Simulation summary

YScAu₂Ga₂ in P3̄m1, (112̄0)-oriented surface, 8.8 Å film / r2SCAN / surface energy γ 1.5 J m⁻²
TiNbMoZn in P4mm, (1 1 0)-oriented surface, 9.2 Å film / BEEF-vdW (remark: doubtful: it includes the strain energy of another functional's geometry) / surface energy γ 2.1 J m⁻²
VMoTaO₆ in P4̄2₁m, (0 0 1)-oriented surface, 17.1 Å film / PBEsol / surface energy γ 2.3 J m⁻²
La₄Pd₂Ag₅ in P2/m, (1 0 0)-oriented surface, 14.8 Å film / r2SCAN / surface energy γ 0.9 J m⁻²
Ag₃SiTe₄ in I4̄2m, (1 0 0)-oriented surface, 15.4 Å film / PBEsol / surface energy γ 0.4 J m⁻²
Mg₂BN₂Br in C2/c, (0 1 0)-oriented surface, 9.9 Å film / LAK (remark: doubtful: it includes the strain energy of another functional's geometry) / surface energy γ 0.9 J m⁻²
In₂AlNAs₂ in I4̄m2, (1 0 0)-oriented surface, 7.9 Å film / r²SCAN+D3(BJ) / surface energy γ 0.8 J m⁻²
PtCu2 in I41/amd, (001) surface, 22.3 Å film / optB88-vdW (remark: doubtful: it includes the strain energy of another functional's geometry) / surface energy γ 2.0 J m⁻²
MgPd₅Zn₂ in I4/mmm, (1 0 0)-oriented surface, 6.1 Å film / vdW-DF-C09 (remark: doubtful: it includes the strain energy of another functional's geometry) / surface energy γ 1.9 J m⁻²
Hf₂Fe₃Sn in P6₃/mmc, (101̄0)-oriented surface, 13.1 Å film / PET-OMat-S (machine-learned potential) / surface energy γ 2.3 J m⁻²
CaAg₂GeF₈ in Cmmm, (0 1 0)-oriented surface, 3.8 Å film / r2SCAN / surface energy γ 0.1 J m⁻²
Pt₃Cu₄Al in R3m, (112̄0)-oriented surface, 6.8 Å film / r²SCAN+D3(BJ) / surface energy γ 2.2 J m⁻²
FePt₅ in P4/mmm, (1 1 0)-oriented surface, 7.7 Å film / r2SCAN (remark: doubtful: it includes the strain energy of another functional's geometry) / surface energy γ 2.0 J m⁻²
BaMg₃Ga₂ in C2/m, (1 0 0)-oriented surface, 7.7 Å film / MS1 (remark: doubtful: it includes the strain energy of another functional's geometry) / surface energy γ 0.7 J m⁻²
ordered Cd₀.₂Zn₀.₈Te in Cm, (0 1 0)-oriented surface, 4.3 Å film / r2SCAN / surface energy γ 0.2 J m⁻²
GaAlNAs in P2221, (110) surface, 10.7 Å film / r²SCAN+rVV10 / surface energy γ 0.5 J m⁻²
Bi₂OSF₂ in Pmc2₁, (1 1 0)-oriented surface, 10.3 Å film / vdW-DF3-opt2 (remark: doubtful: it includes the strain energy of another functional's geometry) / surface energy γ 0.5 J m⁻²
MnRhP in Pnma, (0 0 1)-oriented surface, 14.0 Å film / PET-OMat-S (machine-learned potential) / surface energy γ 1.5 J m⁻²
PbSn₄Se₅ in C2/m, (1 0 0)-oriented surface, 18.3 Å film / PBEsol (remark: doubtful: the cells may differ in a second way, such as a distortion that only some of them made, so their differences needn't come from the stated change) / surface energy γ 0.4 J m⁻²
MgCuP in P6₃mc, (101̄0)-oriented surface, 10.2 Å film / AM05 (remark: doubtful: it includes the strain energy of another functional's geometry) / surface energy γ 1.1 J m⁻²
Pb₅CdS₆ in P3̄m1, (101̄0)-oriented surface, 7.1 Å film / r²SCAN+rVV10+SOC (remark: doubtful: it includes the strain energy of another functional's geometry) / surface energy γ 0.5 J m⁻²
YbPb₃ in Pm3̄m, (1 1 1)-oriented surface, 8.3 Å film / PBEsol / surface energy γ 0.6 J m⁻²
V2Pd5 in C2/c, (110) surface, 8.7 Å film / HISS (remark: doubtful: it includes the strain energy of another functional's geometry) / surface energy γ 1.4 J m⁻²
Sr₂Au₂Al in Fdd2, (1 0 0)-oriented surface, 5.4 Å film / HSE06 (remark: doubtful: it includes the strain energy of another functional's geometry) / surface energy γ 0.7 J m⁻²
AgInTiS₃ in Cmcm, (0 1 0)-oriented surface, 22.7 Å film / PET-MAD-S 1.6 (machine-learned potential) / surface energy γ 0.4 J m⁻²
rocksalt InSe, (0 0 1)-oriented surface, 14.5 Å film / r2SCAN / surface energy γ 0.2 J m⁻²
Y₄AsTe₃ in I4/mmm, (1 0 0)-oriented surface, 9.0 Å film / r²SCAN+SOC (remark: doubtful: it includes the strain energy of another functional's geometry) / surface energy γ 0.5 J m⁻²
K₂CuVS₄ in Fddd, (1 0 0)-oriented surface, 4.0 Å film / r2SCAN / surface energy γ 0.9 J m⁻²
Mg₂ScZn in P4mm, (1 1 0)-oriented surface, 17.8 Å film / LDA (remark: doubtful: it includes the strain energy of another functional's geometry) / surface energy γ 1.0 J m⁻²
Fr₂NbSeBr₅ in I4mm, (1 0 0)-oriented surface, 11.3 Å film / PET-MAD-S 1.6+D3(BJ) (machine-learned potential) / surface energy γ 0.3 J m⁻²
Mg2Cd2STe3 in Cm, (010) surface, 6.7 Å film / HSE06 / surface energy γ 0.3 J m⁻²
CsBr₃ in R3̄m, (112̄0)-oriented surface, 12.8 Å film / HSE06 / surface energy γ 0.1 J m⁻²